First-principles data

Crystal	Symmetry	System	Functional	Result
Sr3SiCl2(100) surface	No. 71	12.2 Å film	r²SCAN+D3(BJ)	electron affinity 1.97 eV
AlSnO3	P-31m	(10-11) surface, 10.8 Å film	r2SCAN	surface formation energy 1.58 J m⁻²